DFT results

DFT (PBEsol) predicts that RbCOF₃ (rubidium trifluoromethoxide) (P2₁/c) has a cell parameter a of 5.710 Å, a lattice constant b of 7.413 Å, a lattice constant c of 8.963 Å, a calculated density of 2.986 g/cm³, an average distance from each atom to its closest neighbor of 1.599 Å and a ∠(a, c) of the conventional cell of 91.33 deg.
DFT (PBEsol) gives NbTi₂MoN₄ (P4/mmm) (at 2 GPa) a cell parameter a of 3.021 Å, a lattice constant c of 8.519 Å, a calculated density of 7.273 g/cm³, an average distance from each atom to its closest neighbor of 2.111 Å, a distance from titanium to the closest atom in its first coordination shell of 2.080 Å and a longest Ti bond length in the first coordination shell of 2.179 Å.
DFT (PBEsol) predicts that Hf₂CN (P4/mmm) (under biaxial strain of -2.4% in the (001) plane) has a cell parameter a of 3.140 Å, a lattice constant c of 4.588 Å, a calculated density of 14.06 g/cm³, an average distance from each atom to its closest neighbor of 2.220 Å, a distance from nitrogen to the closest atom in its first coordination shell of 2.220 Å and a longest N bond length in the first coordination shell of 2.294 Å.
DFT (PBE) predicts that GeSSe (Cc) (-3% axial strain in the [001] direction) has a cell parameter a of 8.311 Å, a lattice constant b of 8.593 Å, a lattice constant c of 5.981 Å, a calculated density of 3.744 g/cm³, an average distance from each atom to its closest neighbor of 2.300 Å and a distance from selenium to the closest atom in its first coordination shell of 2.393 Å. Measurements on unstrained GeSSe (α) find a density of 4 g/cm³.
DFT (PBEsol) predicts that CuAl₄ (Ccce) has a cell parameter a of 5.522 Å, a lattice constant b of 10.86 Å, a lattice constant c of 5.516 Å, a calculated density of 3.445 g/cm³, an average distance from each atom to its closest neighbor of 2.442 Å and a distance from aluminum to the closest atom in its first coordination shell of 2.442 Å.
DFT (PBEsol) predicts that Ti₂PdRuSi₄ (Pm) (at 3 GPa) has a cell parameter a of 4.704 Å, a lattice constant b of 3.739 Å, a lattice constant c of 6.290 Å, a calculated density of 6.238 g/cm³, an average distance from each atom to its closest neighbor of 2.413 Å and a mean Ru-site bond distance (CN = 7) of 2.501 Å.
DFT (PBEsol) gives LaYAl₂O₆ (P3̄m1) a cell parameter a of 3.570 Å, a lattice constant c of 11.32 Å, a calculated density of 5.020 g/cm³ and an average distance from each atom to its closest neighbor of 1.944 Å.
DFT (PBE) predicts that SnGe₅Se₂Te₄ (Cm) (-1% axial strain in the [001] direction) has a cell parameter a of 14.12 Å, a lattice constant b of 4.179 Å, a lattice constant c of 11.97 Å, a calculated density of 5.871 g/cm³, an average distance from each atom to its closest neighbor of 2.772 Å and a distance from tin to the closest atom in its first coordination shell of 2.836 Å.